DFT results

Crystal	System	Method	Remark	Quadrupole coupling C_Q of ¹⁷O [MHz]	Field-gradient asymmetry η
amorphous InGaZnO<sub>4</sub> cooled from the melt at 270 K/ps	O atom (neighbours Ga at 1.81 Å (which has 3 O), Zn at 2.00 Å (4 O), In at 2.07 Å (6 O); 2.91 Å from the defect) at interstitial H (charge -1; as H on metal; nearest metals Ga at 1.6 Å, Zn at 3.0 Å, In at 3.0 Å, Zn at 3.1 Å and Ga at 3.2 Å)	r2SCAN meta-GGA	such values missed their lab check; a learned potential made the glass; usually not the lowest form at this charge; includes a lasting rearrangement of the glass	5.30	0.44